Pb3SnGe4Si4 in P1, No. 1 was studied in MACE-MPA-0 (machine-learned potential), where its enthalpy of formation equals 0.2 eV/atom.
Rh2MoW in Pmm2, No. 25 was studied in GGA-PBEsol (remark: doubtful), where its mean Fermi speed equals 5.085 10⁵ m/s.